oxygen vacancy containing a single hydrogen atom, low-density amorphous InGaZnO4, 4.75 g/cc was studied in HSE06 (relaxed in HSE06) (remark: a learned potential made the glass; not checked against measurements; the RPA puts such levels lower in energy; some of its traps are shallow in r2SCAN, and may ionise in a larger cell), where its standard deviation over sites of the transition level (+1/-1) equals 0.26 eV and its standard deviation over sites of the transition level (+1/-1, after any downhill hop at each charge) equals 0.26 eV.